Crystal & Space group & Case & Functional & Migration barrier for interstitial H⁺ along the easiest path [eV] \\
\hline
half-Heusler TiCoSb & - & ion: H, by: interstitial, charge: 1, directions: 1 & r2SCAN (on a learned potential's structures, which DFT didn't relax again where its forces were small, with any size correction from that potential's own relaxations) & 1.07 \\
monoclinic Ga$_{2}$AlP$_{3}$ & Cc & ion: H, by: interstitial, charge: 1, directions: 1 & r2SCAN (on a learned potential's structures, which DFT didn't relax again where its forces were small, with any size correction from that potential's own relaxations) & 0.64 \\